Calculated properties

an N-Ga3 dangling bond near the polar GaN/SiO2 interfaces (0.9 Å into the GaN from interface 2, the N face, (000-1), of GaN against SiO2, total charge +1, reaction: N-H + H on an anion → bare N + H2) was studied in HISS (remark: one path at one site in one model; more than one step, with one saddle converged; a lower spin state wasn't relaxed; not checked against measurements), where its energy of the transition state relative to the neutral dangling bond alone, H2 in the gas and a hole at the valence edge of GaN equals 0.34 eV.

Within hybrid DFT (HSE06), an N-Ga3 dangling bond near the polar GaN/Si3N4 interfaces (0.8 Å into the GaN from interface 2, the N face, (000-1), of GaN against Si3N4, total charge +1, reaction: N-H + H on an anion → bare N + H2) (remark: one path at one site in one model; more than one step, with one saddle converged; a lower spin state wasn't relaxed; not checked against measurements) is found to have an energy of the transition state relative to the neutral dangling bond alone, H2 in the gas and a hole at the valence edge of GaN of -0.08 eV.